Computed values

germanium-silicon bond oxidation by an aqueous etchant of H$_{2}$O$_{2}$ plus NH$_{3}$ in the Ge(OH)$_{3}$-SiH$_{3}$ cluster used to model SiGe (nonconcerted oxidation, 3 additional explicit H₂O, 1 M preformed etchant complex) was studied in r2SCAN-D4/SMD//B3LYP-D4 (remark: this method missed its lab check), where its G(reactant complex) − G(separated reactants) at 25 °C equals 12.2 kJ mol⁻¹, its relative Gibbs energy of TS1 (Si-O formation, 25 °C, separated reactants taken as zero) equals 32.5 kJ mol⁻¹, its Gibbs free energy of the first intermediate (bond intact) relative to the separated reactants at 25 °C equals 14.6 kJ mol⁻¹, its ΔG(INT2) vs. separated reactants (bond broken, site left vacant, 25 °C) equals -25.1 kJ mol⁻¹, its Gibbs energy of the third transition state relative to the separated reactants (Ge-O forms, O-O breaks and 2 H transfers, 25 °C) equals -5.0 kJ/mol and its product-complex free energy at 25 °C, referenced to the free reactants equals -433.7 kJ mol⁻¹. Within r2SCAN-D4/SMD//B3LYP-D4, oxidation of the SiF$_{3}$-H Si-H bond by H$_{2}$O$_{2}$ in F⁻-containing aqueous solution (nonconcerted oxidation, 3 additional explicit H₂O, 1 M preformed etchant complex) (remark: this method missed its lab check) is found to have a G(reactant complex) − G(separated reactants) at 25 °C of 16.1 kJ mol⁻¹, a relative free energy ΔG of the adduct IM1 at 25 °C (separated reactants taken as zero) of -1.7 kJ mol⁻¹, a ΔG(separated reactants → TS2) for Si–O bond formation with transfer of H at 25 °C of 22.7 kJ mol⁻¹, a free energy of intermediate 2 (an adduct) with respect to the isolated reactants at 25 °C of -2.1 kJ mol⁻¹, a Gibbs free energy of TS3 (Si-O bond cleavage) relative to the separated reactants at 25 °C of 5.5 kJ mol⁻¹ and a relative Gibbs energy of intermediate 3 (adduct, 25 °C, separated reactants = 0) of -8.8 kJ mol⁻¹. the aqueous cleavage of the Si-As bond of SiH2(OH)-AsH2 (a cluster model of arsenic-doped silicon) by OH⁻ with N(CH3)4⁺ (explicit solvation by 3 extra waters, 1 molar etchant in preassociated form, associative channel) was studied in r2SCAN-D4/SMD//B3LYP-D4 (remark: this method missed its lab check), where its G(reactant complex) − G(separated reactants) at 25 °C equals -23.7 kJ mol⁻¹, its first transition-state free energy with respect to infinitely separated reactants (silicon–oxygen bond formation and hydrogen transfer, 25 °C) equals 32.0 kJ mol⁻¹, its relative free energy ΔG of the adduct IM1 at 25 °C (separated reactants taken as zero) equals -3.4 kJ mol⁻¹, its second-intermediate free energy referenced to the free reactants (bond broken, entering group bonded to the centre, 25 °C) equals -40.8 kJ mol⁻¹, its relative Gibbs energy of the third transition state (hydrogen transfer, 25 °C, separated reactants = 0) equals -40.0 kJ mol⁻¹ and its product-complex free energy at 25 °C, referenced to the free reactants equals -74.5 kJ mol⁻¹. Within r2SCAN-D4/SMD//B3LYP-D4, F⁻ attack on GeH$_{3}$-OH with Ge–O bond breaking in aqueous medium (1 M etchant, 3 more waters treated explicitly, associative channel) (remark: this method missed its lab check) is found to have a G(reactant complex) − G(separated reactants) at 25 °C of 20.3 kJ mol⁻¹ and a product-complex free energy at 25 °C, referenced to the free reactants of 81.1 kJ mol⁻¹. the aqueous cleavage of the Ti-N bond of Ti(OH)3-NHTi(OH)3 (a cluster model of the oxidised surface of a nitride of Ti) by oxalic acid (1 M etchant, 3 more waters treated explicitly, bond from the metal to the incoming group forms first) was studied in ωB97M-V/SMD//B3LYP-D4 (remark: this method missed its lab check; includes the metal's uptake of water; the metal may hold too few waters; forms with a further bridge, which can be much lower, were left out), where its G(reactant complex) − G(separated reactants) at 25 °C equals -58.0 kJ mol⁻¹, its relative Gibbs energy of TS1 (Ti-O formation, 25 °C, separated reactants taken as zero) equals -39.8 kJ mol⁻¹, its relative free energy ΔG of IM1 at 25 °C (bond still intact, new ligand other than water at the metal centre, separated reactants taken as zero) equals -66.6 kJ mol⁻¹, its ΔG$_{TS2}$ relative to the free reactants (Ti-O bond forming, T = 25 °C) equals -33.0 kJ mol⁻¹ and its Gibbs free energy of TS3 (Ti-N bond cleavage) relative to the separated reactants at 25 °C equals -68.1 kJ mol⁻¹. Within PBE0-D3(BJ)/SMD//B3LYP-D4, the cleavage of the Si-N bond in Si(NHSiH$_{3}$)$_{2}$(NH$_{2}$)-NHSiH$_{3}$ (Si3N4 cluster model) by aqueous HF in the presence of HCl (explicit solvation by 3 extra waters, 1 molar etchant in preassociated form, associative channel) (remark: this method missed its lab check) is found to have a G(reactant complex) − G(separated reactants) at 25 °C of -36.5 kJ mol⁻¹, a first transition-state free energy with respect to infinitely separated reactants (silicon–fluorine bond formation and hydrogen transfer, 25 °C) of -5.2 kJ mol⁻¹, a relative free energy ΔG of the adduct IM1 at 25 °C (separated reactants taken as zero) of -46.2 kJ mol⁻¹, a ΔG(separated reactants → TS2) at 25 °C (H transfer) of -43.6 kJ mol⁻¹, a free energy of intermediate 2 (an adduct) with respect to the isolated reactants at 25 °C of -73.6 kJ mol⁻¹ and a relative Gibbs energy of intermediate 3 (adduct, 25 °C, separated reactants = 0) of -72.0 kJ mol⁻¹. the cleavage of the Zn–O bond of the Zn(OH)(H$_{2}$O)$_{2}$–OIn(OH)$_{2}$(H$_{2}$O) cluster by H$_{3}$PO$_{4}$ in aqueous solution (model of In, Ga, Zn or Sn oxide, e.g. IGZO or ITO) (1 M etchant, 3 more waters treated explicitly, bond from the metal to the incoming group forms first) was studied in PBE0-D3(BJ)/SMD//B3LYP-D4 (remark: this method missed its lab check; includes the metal's uptake of water; the metal may hold too few waters; forms with a further bridge, which can be much lower, were left out), where its G(reactant complex) − G(separated reactants) at 25 °C equals -63.7 kJ mol⁻¹, its relative Gibbs energy of TS1 (Zn-O formation, 25 °C, separated reactants taken as zero) equals -51.6 kJ mol⁻¹ and its Gibbs free energy of TS2 (Zn–O bond cleavage with H transfer) relative to the separated reactants at 25 °C equals -38.6 kJ mol⁻¹. Within r2SCAN-D4/SMD//B3LYP-D4, the aqueous cleavage of the Ge-O bond of Ge(OH)3-OGe(OH)3 (a cluster model of GeO2) by oxalic acid (3 further explicit waters, etchant at 1 mol/L, associative path) (remark: this method missed its lab check) is found to have a G(reactant complex) − G(separated reactants) at 25 °C of 11.1 kJ mol⁻¹, a relative Gibbs energy of TS1 (Ge-O formation, 25 °C, separated reactants taken as zero) of 43.1 kJ mol⁻¹, a relative free energy ΔG of the adduct IM1 at 25 °C (separated reactants taken as zero) of 22.7 kJ mol⁻¹, a free energy of intermediate 2 (an adduct) with respect to the isolated reactants at 25 °C of 12.3 kJ mol⁻¹, a Gibbs free energy change from the separate reactants to transition state 3 (forming the Ge–O bond and transferring H) at 25 °C of 29.8 kJ mol⁻¹ and a relative Gibbs energy of intermediate 3 (adduct, 25 °C, separated reactants = 0) of -10.4 kJ mol⁻¹. Within ωB97M-V/C-PCM//B3LYP-D4, H$_{3}$PO$_{4}$-mediated Si-O bond rupture of Si((CH$_{2}$)$_{3}$NH$_{2}$)(OH)$_{2}$-OSiH$_{3}$ in aqueous solution, a cluster model of a low-dielectric-constant film or silane monolayer (1 M etchant, 3 more waters treated explicitly, associative channel) (remark: this method missed its lab check) is found to have a G(reactant complex) − G(separated reactants) at 25 °C of -22.8 kJ mol⁻¹, a ΔG of the adduct intermediate with respect to the separate reactants at 25 °C of 5.7 kJ mol⁻¹, a Gibbs free energy of TS2 (Si–O bond cleavage with H transfer) relative to the separated reactants at 25 °C of 29.1 kJ mol⁻¹ and a product-complex free energy at 25 °C, referenced to the free reactants of -23.2 kJ mol⁻¹. Within ωB97M-V/SMD//B3LYP-D4, aqueous Si-Ge oxidation by CH3CO3H (SiGe cluster model: Si(OH)$_{2}$F-GeH$_{3}$) (3 additional explicit water molecules, 1 M etchant, stepwise oxidation) (remark: this method missed its lab check) is found to have a G(reactant complex) − G(separated reactants) at 25 °C of 17.7 kJ mol⁻¹, a first transition-state free energy with respect to infinitely separated reactants (silicon–oxygen bond formation and hydrogen transfer, 25 °C) of 49.6 kJ mol⁻¹, a ΔG of the adduct intermediate with respect to the separate reactants at 25 °C of 47.9 kJ mol⁻¹, a TS2 free energy at 25 °C referenced to infinitely separated reactants (Ge-O bond making, Si-Ge and O-O bond breaking, H transfer) of 68.2 kJ mol⁻¹ and a product-complex free energy at 25 °C, referenced to the free reactants of -461.4 kJ mol⁻¹. Within LC-ωPBE-D3(BJ)/SMD//B3LYP-D4, HBr-induced splitting of Zn(OH)(H$_{2}$O)$_{2}$-SH (ZnS model cluster) at its Zn–S bond under aqueous conditions (reactants plus 3 explicit H2O, preformed etchant complex conc. 1 M, direct non-adduct route) (remark: this method missed its lab check; includes the metal's uptake of water; the metal may hold too few waters) is found to have a G(reactant complex) − G(separated reactants) at 25 °C of -55.6 kJ mol⁻¹, a transition-state free energy relative to infinitely separated reactants at 25 °C (Zn–Br bond forms as Zn–S bond breaks) of -7.0 kJ mol⁻¹ and a product-complex free energy at 25 °C, referenced to the free reactants of -13.8 kJ mol⁻¹. Within ωB97M-V/SMD//B3LYP-D4, Si–N bond scission by NH₄⁺/HF₂⁻ in water for the Si(OH)₃-NHSi(OH)₃ cluster model of silicon nitride (3 additional explicit water molecules, 1 M preassociated etchant, associative pathway) (remark: this method missed its lab check) is found to have a G(reactant complex) − G(separated reactants) at 25 °C of 5.5 kJ mol⁻¹, a relative Gibbs energy of TS1 (Si-F formation, 25 °C, separated reactants taken as zero) of 48.7 kJ mol⁻¹, a relative free energy ΔG of the adduct IM1 at 25 °C (separated reactants taken as zero) of 21.5 kJ mol⁻¹, a ΔG(separated reactants → TS2) at 25 °C (H transfer) of 41.2 kJ mol⁻¹, a free energy of intermediate 2 (an adduct) with respect to the isolated reactants at 25 °C of -8.2 kJ mol⁻¹ and a Gibbs free energy of TS3 (Si-N bond cleavage) relative to the separated reactants at 25 °C of -3.9 kJ mol⁻¹. Within PBE0-D3(BJ)/SMD//B3LYP-D4, the aqueous cleavage of the Si-N bond of Si(NH2)2-NH in the ring Si(NH2)2NH(SiH2NH)3 (a cluster model of silicon nitride) by F⁻ (3 further explicit waters, etchant at 1 mol/L, associative path) (remark: this method missed its lab check) is found to have a G(reactant complex) − G(separated reactants) at 25 °C of 19.1 kJ mol⁻¹, a relative Gibbs energy of TS1 (Si-F formation, 25 °C, separated reactants taken as zero) of 72.0 kJ mol⁻¹, a relative free energy ΔG of the adduct IM1 at 25 °C (separated reactants taken as zero) of 41.2 kJ mol⁻¹, a ΔG(separated reactants → TS2) at 25 °C (H transfer) of 84.3 kJ mol⁻¹, a free energy of intermediate 2 (an adduct) with respect to the isolated reactants at 25 °C of 82.4 kJ mol⁻¹ and a relative Gibbs energy of intermediate 3 (adduct, 25 °C, separated reactants = 0) of 82.7 kJ mol⁻¹. the aqueous cleavage of the Si-O bond of Si(OH)3-OC(O)CH3 (a cluster model of deposited SiO2) by HF with H3O⁺ (3 further explicit waters, etchant at 1 mol/L, its parts already together, associative path) was studied in ωB97M-V/C-PCM//B3LYP-D4 (remark: this method missed its lab check), where its G(reactant complex) − G(separated reactants) at 25 °C equals 23.0 kJ mol⁻¹, its first transition-state free energy with respect to infinitely separated reactants (silicon–fluorine bond formation and hydrogen transfer, 25 °C) equals 51.9 kJ mol⁻¹, its ΔG of the adduct intermediate with respect to the separate reactants at 25 °C equals 8.2 kJ mol⁻¹ and its product-complex free energy at 25 °C, referenced to the free reactants equals -11.3 kJ mol⁻¹. the aqueous cleavage of the Ge-H bond of Ge(GeH3)3-H (a cluster model of germanium) by OH⁻ with N(CH3)4⁺ (3 further explicit waters, etchant at 1 mol/L, its parts already together, direct path with no adduct) was studied in PBE0-D3(BJ)/SMD//B3LYP-D4 (remark: this method missed its lab check), where its G(reactant complex) − G(separated reactants) at 25 °C equals 21.0 kJ mol⁻¹, its Gibbs energy with respect to the infinitely separated reactants of the intermediate with the bond cleaved and a new group attached to the centre at 25 °C equals 108.7 kJ mol⁻¹, its ΔG(separated reactants → TS2) at 25 °C (H transfer) equals 107.4 kJ mol⁻¹ and its product-complex free energy at 25 °C, referenced to the free reactants equals 17.6 kJ mol⁻¹. Within ωB97M-V/SMD//B3LYP-D4, the aqueous oxidation of the Si-Si bond of Si(SiH3)2(OH)-SiH3 (a cluster model of silicon) by H2O2 (4 further explicit waters, etchant at 1 mol/L, multistep oxidation) (remark: this method missed its lab check) is found to have a G(reactant complex) − G(separated reactants) at 25 °C of 19.9 kJ mol⁻¹, a ΔG of the adduct intermediate with respect to the separate reactants at 25 °C of 77.9 kJ mol⁻¹, a Gibbs energy at 25 °C of the second activated complex (formation of Si–O, scission of Si–Si and O–O, transfer of hydrogen) taking the separated reactants as zero of 92.0 kJ mol⁻¹ and a product-complex free energy at 25 °C, referenced to the free reactants of -499.7 kJ mol⁻¹.